Simulation summary

* Al3SbO7 (space group R3m): TASK harmonic mean of the directional hole effective masses 2.572 mₑ
* CBrN (space group Imm2): r²SCAN+D3(BJ) (remark: doubtful) harmonic mean of the directional hole effective masses 1.486 mₑ
* MgCd3Se3Te (space group P3m1): PBEsol (remark: doubtful: the gap is so narrow that the bands may be inverted) harmonic mean of the directional hole effective masses 0.199 mₑ
* C7H6FN3O4S2 (space group P1): HSE06+D3 (remark: doubtful) harmonic mean of the directional hole effective masses 5.894 mₑ